{"compound": "enol form of acetylacetone adsorbed on the clean AlN(10-10) surface", "system": "1.08 intact molecules per nm²", "method": "HSE06-D3//r²SCAN+rVV10", "remark": "not checked against measurements; at best metastable, as a reacted form is lower in r2SCAN+rVV10", "adsorption energy, defined as E(adsorbate/surface) − E(surface) − E(free adsorbate) [eV]": -3.45}
{"compound": "hexafluoroacetylacetone (enol) adsorbed on Si0.5Ge0.5(100)-(2×1), with one H on each dimer atom", "system": "coverage 0.82 per nm², intact", "method": "rev-vdW-DF2//r²SCAN+rVV10", "remark": "not checked against measurements; one random arrangement of the alloy; at best metastable, as a reacted form is lower in r2SCAN+rVV10", "adsorption energy, defined as E(adsorbate/surface) − E(surface) − E(free adsorbate) [eV]": -0.34}
{"compound": "WCl5 on free-standing graphene", "system": "0.77 intact molecules per nm²", "method": "RPBE-D3//r²SCAN+rVV10", "remark": "not checked against measurements", "adsorption energy, defined as E(adsorbate/surface) − E(surface) − E(free adsorbate) [eV]": -0.53}
{"compound": "OH on clean RuAl(110)", "system": "1.00 intact molecules per nm²", "method": "vdW-DF2", "remark": "the same calculation in r2SCAN+rVV10 missed its lab check", "adsorption energy, defined as E(adsorbate/surface) − E(surface) − E(free adsorbate) [eV]": -3.53}